Task: estimate the PBEsol result for the (112̄0) facet of 3R-LaCuO₂ (film thickness 3.8 Å).
Answer: γ_surf 0.68 J/m2

Q: What does PBE give for Ba3Sr3GaBiO2 (P-4m2)?
A: The mean density of states in a window of roughly ±0.4 eV centred on EF is 0.334 states/eV per atom.

Q: What does PBEsol give for germanium on the aluminum site (Ge(Al)) (site 3 of 5) in GaAl₅N₆ (No. 156) (substitution level 1/20)?
A: The substitutional energy is 4.53 eV.

Task: estimate the PW91 result for the (0 0 1) facet of Ti₃Sn (No. 63) (film thickness 9.5 Å) (remark: doubtful: it includes the strain energy of another functional's geometry).
Answer: γ_surf 1.60 J/m2